DFT results

| Crystal | Symmetry | Method | Remark | Energy of mixing from Ir2Pt2Cu3 and Ir2Pt2Ni3 in the C2/m structure [meV/atom] |
|---|---|---|---|---|
| Ir4Pt4CuNi5 | P-1 | hybrid DFT (HSE06) | doubtful: it includes the strain energy of another functional's geometry | 19.15 |